1. YbNaCs2Cl6 (Fm-3m), -1.2% (001) biaxial strain: r2SCAN mean electron effective mass 1.16 m_e